Computed values

## pristine W(100), one impact of a neutral 15 eV He atom, normally incident, aimed 0.55 Å from a top-layer W atom and 1.49 Å from one 1.5 Å deep, substrate temperature 0 K, depths relative to the highest substrate atom, negative above it
r2SCAN molecular dynamics results
remark: one trajectory, not a mean
kinetic energy of the target slab 0.5 fs into the simulation: 0.00 eV
kinetic energy of the target slab 2.9 fs into the simulation: 0.00 eV
kinetic energy of the target slab 5.3 fs into the simulation: 0.00 eV
kinetic energy of the target slab 7.8 fs into the simulation: 0.00 eV
kinetic energy of the target slab 11 fs into the simulation: 0.26 eV
kinetic energy of the target slab 11.5 fs into the simulation: 0.39 eV